Calculated properties

| Crystal | Space group | System | Theory | Remark | Result |
|---|---|---|---|---|---|
| monoclinic HfO2 | P21/c | interstitial Mo, net spin 0 μB at charge +6 and 1 μB at charge +5 | HISS | an unsure charge correction; such values missed their lab check | reorganisation energy λ for q = +6, starting at the q = +5 equilibrium geometry 0.96 eV; S (q = +6, from the q = +5 geometry) 23; effective harmonic phonon energy of the q = +6 potential energy curve in the +6/+5 configuration coordinate diagram 35 meV; reorganisation energy λ for q = +5, starting at the q = +6 equilibrium geometry 1.01 eV; S (q = +5, from the q = +6 geometry) 24; effective harmonic phonon energy of the q = +5 potential energy curve in the +6/+5 configuration coordinate diagram 35 meV |
| alpha-quartz SiO₂ | P3₂21 | Si self-interstitial (Siᵢ), net spin 0 μB at charge +4 and 1 μB at charge +3, in a metastable form at charge +3 | DD-r2SCAN | one charge is never the lowest (negative U); an unsure charge correction; such values missed their lab check | reorganisation energy λ for q = +4, starting at the q = +3 equilibrium geometry 3.80 eV |
| beta-Si3N4 | P63/m | Re on Si's site, net spin 1 μB at charge +2 and 2 μB at charge +1 | DD-r2SCAN | such values missed their lab check | reorganisation energy λ for q = +2, starting at the q = +1 equilibrium geometry 0.80 eV; S (q = +2, from the q = +1 geometry) 18; effective harmonic phonon energy of the q = +2 potential energy curve in the +2/+1 configuration coordinate diagram 37 meV; reorganisation energy λ for q = +1, starting at the q = +2 equilibrium geometry 0.82 eV; S (q = +1, from the q = +2 geometry) 18; effective harmonic phonon energy of the q = +1 potential energy curve in the +2/+1 configuration coordinate diagram 38 meV |
| InGaZnO₄ | P2/m | H interstitial defect neighboring an O self-interstitial (Hᵢ–Oᵢ), with its cations ordered, net spin 0 μB at charge +1 and 1 μB at charge 0, in a metastable form at charge +1 | r2SCAN | one charge is never the lowest (negative U); from an extrapolated curve; such values missed their lab check | reorganisation energy λ for q = +1, starting at the q = 0 equilibrium geometry 2.14 eV; reorganisation energy λ for q = 0, starting at the q = +1 equilibrium geometry 3.05 eV |